formula; symmetry; system; theory; remark; result
TiV2Ru; F-43m; -; mTASK; -; "DOS within ~0.2 eV of E_F 1.066 states/eV per atom; mean magnitude of the group velocity on the Fermi surface 4.075 10⁵ m/s"
Mo2 S1 Se2 Te1; -; bromine substituting for sulfur (Br_S) in a sheet, x_Br = 16.7%; hybrid DFT (HSE06); doubtful: the cells may be in different spin or electronic states, so their differences needn't come from the stated change; "calculated maximum bandgap in the neighbourhood of the Fermi energy 1.546 eV; calculated ε(lowest unoccupied) − ε(highest occupied) 0.000 eV"